the Bethe-Salpeter equation (on r2SCAN's bands) run on BaSrYSbO6 [F-43m] finished: Eb^BSE (lowest singlet exciton) = 0.450 eV, singlet–triplet energy gap ΔEST = 208.4 meV
the Bethe-Salpeter equation (on r2SCAN's bands) run on Ba2MgMoO6 [Fm-3m] finished: Eb^BSE (lowest singlet exciton) = 1.007 eV, energy of the first bright exciton relative to the lowest singlet exciton = 612 meV, total oscillator strength density of the lowest-lying bright exciton = 1.31 per nm³, singlet–triplet energy gap ΔEST = 364.4 meV